DFT results

tetragonal GeS₂ (germanium(IV) sulfide) (I4̄2d), ε_biax = +1.5% in the (001) plane / DFT-LDA (remark: doubtful: it relaxed to a cell whose proportions differ from the given one's by over 8%) / E(ε) − E(0): 0.448 meV atom⁻¹ / average in-plane stress (σ_xx + σ_yy)/2 (tensile > 0): 0.201 GPa
rhombohedral NaSbSe₂ (R3̄m), ε_biax = -0.75% in the (112̄0) plane / DFT (PBEsol) / E(ε) − E(0): 0.705 meV atom⁻¹ / average in-plane stress (σ_xx + σ_yy)/2 (tensile > 0): -0.602 GPa
rhombohedral RhKSe₂ (R3m), ε_biax = -1.5% in the (0001) plane / PET-OMAD-S (machine-learned potential) / E(ε) − E(0): 4.014 meV atom⁻¹ / average in-plane stress (σ_xx + σ_yy)/2 (tensile > 0): -1.899 GPa
1T-HfS2 (P-3m1), -4.5% uniaxial strain along [11-20] / rev-vdW-DF2 / E(ε) − E(0): 21.39 meV atom⁻¹ / uniaxial stress (+ tensile, − compressive): -7.056 GPa